Compound & Symmetry & Theory & Remark & TiFeP–TiFeAs mixing energy (P-62m endmembers as reference) [meV/atom] \\
\hline
Ti3Fe3As2P & P-6, No. 174 & rSCAN & doubtful: it includes the strain energy of another functional's geometry & 2.145 \\
Ti3Fe3AsP2 & P-62m, No. 189 & BLYP & doubtful: it includes the strain energy of another functional's geometry & 11.16 \\